First-principles data

formula	case	functional	remark	result
amorphous SiO2 with 4.1 OH per nm²	reaction O-H* + Mo(cht)(CO)3 → O-Mo(CO)3(cht·H)* (Mo(cht)(CO)3 = tricarbonyl(cycloheptatriene)molybdenum) at a full inhibitor layer of (dimethylamino)trimethylsilane (bound by SiMe3(NMe2) + H* → SiC3H9* + C2H7N; 2.8 per nm²), less one molecule per cell,, 1.45 nm² cell	optB88-vdW//r²SCAN+rVV10	not checked against measurements; one patch of a glass that a learned potential made; the slab has a lower form	reaction energy from the separated reactants to the adsorbed products -0.43 eV
sixth intermediate in the aqueous cleavage of the Si-N bond of Si(NHSiH3)2F-NHSiH3 (a cluster model of silicon nitride) by HF with H3O⁺	3 further explicit waters, etchant at 1 mol/L, its parts already together, associative path; at this point: adduct	ωB97M-V/SMD//B3LYP-D4	-	WBI(Si–N_leaving) 0.48; intrinsic atomic orbital partial charge on the central silicon atom 1.83 e; IAO atomic charge on the departing N atom -0.94 e; Si-O WBO (newly formed bond) 0.61